| compound | symmetry | system | method | calculated Eg^dir [eV] |
|---|---|---|---|---|
| K2S4SrZn2 | C2/m | (010) surface, 8.0 Å thin film | HSE06 hybrid DFT | 2.346 |